Computed values

* Ruddlesden-Popper Sr2MnO4, temp. 600 K: r²SCAN+U lattice thermal conductivity within one 100 nm grain (a) 4.5 W/(m K), lattice thermal conductivity within one 100 nm grain (b) 4.5 W/(m K), lattice thermal conductivity within one 100 nm grain (c) 2.6 W/(m K)
* MgCoCr4O8 [#119], temp. 600 K: r²SCAN+U lattice thermal conductivity within one 100 nm grain (a) 10 W/(m K), lattice thermal conductivity within one 100 nm grain (b) 10 W/(m K), lattice thermal conductivity within one 100 nm grain (c) 9.5 W/(m K)
* MgHg2S3 [#36], temp. 300 K: r²SCAN+rVV10 lattice thermal conductivity within one 100 nm grain (a) 0.41 W/(m K), lattice thermal conductivity within one 100 nm grain (b) 0.45 W/(m K), lattice thermal conductivity within one 100 nm grain (c) 0.66 W/(m K)
* Eu3(BO3)2 [#15], temp. 600 K: DFT-r2SCAN lattice thermal conductivity within one 100 nm grain (a) 1.3 W/(m K), lattice thermal conductivity within one 100 nm grain (b) 1.4 W/(m K), lattice thermal conductivity within one 100 nm grain (c) 1.2 W/(m K)
* LiZnPS4 (lithium zinc thiophosphate) [#82], temp. 600 K: DFT-r2SCAN lattice thermal conductivity within one 100 nm grain (a) 1.5 W/(m K), lattice thermal conductivity within one 100 nm grain (b) 1.5 W/(m K), lattice thermal conductivity within one 100 nm grain (c) 1.8 W/(m K)
* AlCrMoO6 [#102], temp. 600 K: r²SCAN+U lattice thermal conductivity within one 100 nm grain (a) 5.8 W/(m K), lattice thermal conductivity within one 100 nm grain (b) 5.8 W/(m K), lattice thermal conductivity within one 100 nm grain (c) 5.6 W/(m K)
* Sr2NiRhO6 [#87], temp. 300 K: r²SCAN+U lattice thermal conductivity within one 100 nm grain (a) 1.9 W/(m K), lattice thermal conductivity within one 100 nm grain (b) 1.9 W/(m K), lattice thermal conductivity within one 100 nm grain (c) 2.3 W/(m K)
* BaPtTe [#194], temp. 300 K: r²SCAN+rVV10 (remark: metallic, and in good metals electrons carry most of the heat; the lattice part leaves out scattering by electrons, so may be too high) lattice thermal conductivity within one 100 nm grain (a) 1.7 W/(m K), lattice thermal conductivity within one 100 nm grain (b) 1.7 W/(m K), lattice thermal conductivity within one 100 nm grain (c) 1.3 W/(m K)